β-Si3N4 in #176, Mg–Si defect pair (Mg_{Si}–Si_{N}), at the N site with 3 Si neighbors (average distance 1.74 Å), spin moment 1 μB in the -2 charge state and 0 μB in the -3 charge state; r2SCAN (remark: the pair isn't bound at some charges; this method missed its lab check); triple acceptor level (2-/3-) above Ev 3.69 eV; triple acceptor level (2-/3-) below Ec 1.30 eV